[LDA] MoS₂, 2D sheet, in-plane εxx = εyy = -1.2%: directionally averaged hole effective mass (harmonic mean) = 0.587 m_0
[r2SCAN] Ti2VMoN2 in Imm2, -1% uniaxial strain along [010]: density of states within about 0.2 eV of the Fermi energy = 0.675 states/eV per atom, strain energy = 1.423 meV/atom, applied uniaxial stress (σ > 0 for tension) = -3.582 GPa
[PET-OMat-S (machine-learned potential)] Cd2AsCl in P3m1: frequency of the lowest Γ-point optical mode (negative values denote imaginary frequencies) = 28.70 cm^-1
[PBE] rhombohedral AuAgIn in R3m, No. 160 (remark: doubtful: it includes the strain energy of another functional's geometry): formation energy = -0.01 eV atom⁻¹
[PBE] Sn2Pb3Si3 in R3m, +2% biaxial strain in the (0001) plane: out-of-plane strain normal to (0001) = -1.005 %
[PBE+U] monoclinic Ba₂FeO₃ in C2/c, No. 15: largest atomic spin magnetic moment = 3.630 μ_B
[SevenNet-l3i5 (machine-learned potential)] orthorhombic Cu₆AlSn in Pmm2, No. 25: cell volume per atom = 13.4 Å³ per atom
[PBEsol] soda niter (NaNO₃), biaxial ε∥ = +1.2%, (0001) plane: unit cell dimension a = 5.174 angstrom, length of lattice vector c = 16.22 angstrom, mass density = 2.252 g cm⁻³, nearest-neighbor distance averaged over all atoms = 1.491 angstrom, smallest first-neighbour distance of oxygen = 1.262 angstrom, longest O–X distance (X = first-shell neighbor) = 1.262 angstrom; vs experiment: unstrained NaNO3 (R-3c): density 2260 kg/m³ (solid); unstrained NaNO3 (soda niter (calcite type), R-3c): a = 5.07, c = 16.829 Å (298 K, X-ray diffraction)